Simulation summary

compound & case & theory & d_Al-Br [Å] \\
\hline
gaseous aluminium tribromide (AlBr3) & Al atom (bonded to 3 Br), isolated-molecule calculation & r2SCAN+rVV10 & 2.22 \\